1. C14H16Cu2N8S4 (space group P-1), at 2 GPa: MN15 magnetic moment 0.05 μB per atom